Computed values

Task: estimate the r²SCAN result for Cs2NaUCl6 (Fm-3m).
Answer: volume 32.6 Å³ per atom

Q: What does r²SCAN give for monoclinic HgAgCuSiS4 (Pc)?
A: The volume is 20.7 Å³ per atom.

Task: estimate the r²SCAN result for tetragonal Cu4CaP2 (P42/mnm).
Answer: volume 14.2 Å³ per atom

Q: What does PBEsol give for tetragonal Pt3YP (I4mm)?
A: The volume is 17.0 Å³ per atom.

Task: estimate the PET-OMat-S (machine-learned potential) result for tetragonal Mo2V5Ti (I4/mmm).
Answer: volume 14.3 Å³ per atom

Q: What does r²SCAN give for tetragonal PtMg2 (I4/mcm)?
A: The volume is 18.8 Å³ per atom.

Task: estimate the PBEsol result for tetragonal NiSb2O6 (P42/mnm).
Answer: volume 11.2 Å³ per atom

Q: What does PBEsol give for WC-type ZrSe?
A: The volume is 19.5 Å³ per atom.

Q: What does PBEsol give for WMo2Ru3 (P-6m2)?
A: The volume is 14.4 Å³ per atom.

Q: What does LDA give for triclinic NiS6F2 (P-1)?
A: The volume is 16.3 Å³ per atom.

Q: What does PET-MAD-S 1.6 (machine-learned potential) give for orthorhombic CaBa3Te3Se (Amm2)?
A: The volume is 39.1 Å³ per atom.

Q: What does PET-OMat-S+D3(BJ) (machine-learned potential) give for orthorhombic SiTe2 (Ibam)?
A: The volume is 32.7 Å³ per atom.

Task: estimate the PET-MAD-S 1.6 (machine-learned potential) result for orthorhombic MgB2C2 (Pnnm).
Answer: volume 9.2 Å³ per atom

Q: What does PBEsol give for Co6NiPd (Pmm2)?
A: The volume is 11.0 Å³ per atom.

Q: What does PBEsol give for monoclinic Ni3GeSi2 (P21/m)?
A: The volume is 11.8 Å³ per atom.

Task: estimate the PBEsol result for orthorhombic InPd3 (Pmmn).
Answer: volume 15.6 Å³ per atom